First-principles data

We ran PBEsol on the band of the C-H stretch of CH2 bonded to C and three Mo (the higher in wavenumber of 2 such; one mode per cell) at the reacting site after the step Et* → CH2=CH2* + H* (earlier: Et is adsorbed alone) on clean (110) surface of molybdenum (1.1 nm² surface cell) (remark: not checked against measurements; the product may have lower forms) and found that its IR intensity per cell with the field normal to the surface is 0.0 km/mol.

When an O atom (bonded to 2 In, 1 Ga and 1 Zn; 2.90 Å from the defect) at an O vacancy (charge 0; the missing O was bonded to 1 In and 2 Zn; nearest metals Zn at 1.6 Å, In at 1.6 Å, Zn at 1.9 Å, Ga at 3.4 Å and Ga at 3.6 Å) in amorphous In-Ga-Zn oxide (In:Ga:Zn = 1:2:1) is calculated with LAK on r²SCAN geometries (remark: such values missed their lab check; a learned potential made the glass; the sign means little, as η is near 1), the oxygen-17 quadrupolar coupling C_Q is -1.81 MHz.

When an In atom (bonded to 5 O; 3.71 Å from the defect) at interstitial H (charge -1; as H on metal; nearest metals In at 1.9 Å, In at 1.9 Å, Ga at 2.3 Å, In at 3.2 Å and Ga at 3.3 Å) in amorphous In-Ga oxide (In:Ga = 2:1) is calculated with r2SCAN (remark: not checked against measurements; a learned potential made the glass; usually not the lowest form at this charge; without the cell's charged background, about 0.2 eV higher per unit of positive charge; with the core hole its sign may differ), the In 1s binding energy shift without final-state effects, relative to the In average in the defect-free film is -0.53 eV and the ΔEB(In 1s, initial state) with respect to the same site in the defect-free cell is -0.22 eV.

We ran r2SCAN on Hf at an Ta site in a-TaB2 (averaged over the different sites) (remark: not checked against measurements; a learned potential made the glass; sites were chosen for an easy hop of the host's atom) and found that its Eb(solute–V_Ta), neighbouring pair, positive for attraction is 0.16 eV, its activation barrier for a jump into an adjacent vacant Ta site is 1.85 eV and its activation energy of the vacancy hop relative to that of Ta itself (difference in barriers minus vacancy binding) is -0.20 eV.

We ran r2SCAN on orthorhombic antipolar HfO2 (space group No. 61, Pbca) containing yttrium on 6.25% of its cation sites and charge-balancing oxygen vacancies on 1.56% of its O sites (in-plane cell vectors of the polar phase's (001) plane scaled by -3% biaxial strain, own orientation of lowest energy, one special quasi-random Hf30Y2O63 cell) (remark: not checked against measurements) and found that its shortest axis of the pseudocubic unit cell is 4.894 Å, its intermediate pseudocubic lattice parameter is 5.103 Å and its longest pseudocubic lattice parameter is 5.298 Å.

We ran PBEsol ΔSCF on HSE06 geometries on an O atom (bonded to 3 Al at 1.78 to 1.89 Å; 2.9 Å from the defect's centre; 5.3 Å into the amorphous Al2O3 from the other interface) at an O vacancy with added Cl (charge +1; 5.2 Å into the amorphous Al2O3 from the interface) in a stack of amorphous Al2O3 on amorphous InGaZnO4 (remark: atoms' shifts narrowly missed their lab check; one small model of the interface) and found that its O 1s BE shift vs. the same atom without the defect is 0.66 eV, its initial-state contribution to the O 1s core-level shift relative to the same atom without the defect is 0.79 eV and its O 1s chemical shift due to final-state effects, relative to the same atom in the defect-free system is -0.13 eV.

When an O vacancy with Mg in place of Hf beside it near the interface of amorphous HfO2 on amorphous In2O3 (distance from interface 1 into the amorphous In2O3: 0.6 Å) is calculated with r2SCAN (remark: one site in one model; a metastable level in HSE06; the glass itself may hold the carrier; involves a charge at which the stack's own anions bond to each other; the same calculation in HSE06 missed its lab check), the (+2/+1) charge transition level above the VBM of amorphous In2O3 is 0.73 eV.

When N on O's site next to a vacancy of O in monoclinic HfO2 (P21/c) (on the O site with 4 Hf neighbours at a mean 2.20 Å and the O site with 4 Hf neighbours at a mean 2.20 Å, net spin 0 μB at charge -1 and 1 μB at charge -2, in a metastable form at charge -2) is calculated with HISS (remark: the pair isn't bound at some charges; the host also self-traps holes; such values missed their lab check), the vertical emission energy for radiative capture of a hole by the defect in charge state -2 is 5.54 eV.

We ran r2SCAN on brittle cleavage parallel to the (100) crystallographic plane of SiO2 (P4_2/mnm, #136) (tetragonal rutile structure, split between adjacent oxygen planes spaced 0.47 Å apart) and found that its cleavage stress σ at an opening of 0.15 Å (unrelaxed) is 28.1 GPa, its cleavage stress σ at an opening of 0.3 Å (unrelaxed) is 40.8 GPa, its cleavage stress σ at an opening of 0.45 Å (unrelaxed) is 43.5 GPa, its cleavage stress σ at an opening of 0.6 Å (unrelaxed) is 40.6 GPa, its cleavage stress σ at an opening of 0.8 Å (unrelaxed) is 32.8 GPa and its cleavage stress σ at an opening of 1.05 Å (unrelaxed) is 22.3 GPa.

We ran r2SCAN on an Si-site Ti substitution at the coincidence interface joining tetragonal WSi2(110) to Si-terminated 3C-SiC(111) (substitutional at the most loosely packed Si site, 0.71 nm² per solute, 4:9 supercell matching, rotation 0.2°, in-plane strain in SiC of -1.7% and -2.5%) (remark: not checked against measurements; an idealized interface, with no sites tried inside the SiC) and found that its solute binding energy relative to a substitutional site in bulk WSi2, negative if bound is -0.86 eV.

We ran LAK on r²SCAN geometries on an O atom (bonded to 3 Ga and 1 Zn; to 2 Ga and 1 Zn without the defect; 3.12 Å from the defect) at an O vacancy (charge +2; the missing O was bonded to 2 Ga and 1 Zn; nearest metals Ga at 1.9 Å, Ga at 2.0 Å, Zn at 2.0 Å, Zn at 3.2 Å and Ga at 3.3 Å) in amorphous Ga-Zn oxide (Ga:Zn = 2:1) (remark: such values missed their lab check; a learned potential made the glass; includes a lasting rearrangement of the glass) and found that its oxygen-17 quadrupolar coupling C_Q is -2.28 MHz.

When the (Sc_Mg + Va_Mg) complex in MgO (Fm-3m, #225) (charge +1, spin 1, about C2v symmetry, nucleus: O with 6 Mg at 2.07 to 2.13 Å, 2.95 Å from the atom with the most spin, mean of 2 alike) is calculated with PBEsol on HSE06 geometries (remark: HSE06, which gave the structure, may spread the hole too far), the isotropic hyperfine interaction with the oxygen-17 nucleus is -0.67 MHz, the anisotropic ¹⁷O hyperfine coupling constant b (A∥ = a + 2b) is -3.35 MHz, the ¹⁷O CQ is -0.78 MHz and the Voronoi spin population of the atom is 0.043 electrons.

We ran HSE06 on the (S_C + Si_C) complex in cubic diamond (C) (charge state -1, total spin 1/2, point group approx. Cs) and found that its total spin population on the C atoms is 0.74 electrons, its total spin population on the S atoms is 0.25 electrons and its total spin population on the Si atoms is 0.01 electrons.

We ran RPBE//rev-vdW-DF2 on Al(CH3CH(CH2)CH3)Cl* on Al-terminated Ni2Al3(10-11) (remark: the same calculation in rev-vdW-DF2 missed its lab check) and found that its E_form using solid Al and CH4, HCl and H2 gases as references is 1.48 eV.

When Cl2/TiN(111) (Ti-terminated, clean) (coverage 1.08 per nm², reacted: split into 2 × Cl (on Ti), 1 Cl-Cl bond opened) is calculated with rev-vdW-DF2 (remark: the same calculation in r2SCAN+rVV10 missed its lab check), the reactive adsorption energy relative to the gas-phase molecule (negative = exothermic) is -7.84 eV.

We ran rev-vdW-DF2 on Rh in place of one Si atom in the top plane of the Si-terminated MnP-type RhSi(011) surface (axes b < a < c) and found that its h_Rh above the clean-surface top atomic plane is 0.42 Å, its off-site displacement of Rh is 0.53 Å, its nearest-neighbor Rh–Si distance is 2.39 Å, its d_Rh–Rh (Rh atom to closest Rh) is 2.56 Å, its QTAIM charge of Rh is -0.22 e and its maximum displacement of the host atoms is 0.21 Å.